First-principles data

Compound  Symmetry  Case  Functional  Remark  ²⁷Al isotropic hyperfine coupling constant [MHz]  ²⁷Al dipolar hyperfine coupling b (A∥ = a_iso + 2b) [MHz]
wurtzite AlN  P63mc  Pd on Al's site, charge -2, spin 1/2, about Cs symmetry, nucleus: Al with 4 N at 1.81 to 1.91 Å, 3.2 Å from the atom with the most spin  PBEsol on HSE06 geometries  the isotropic part lacks core polarization  4.39  0.59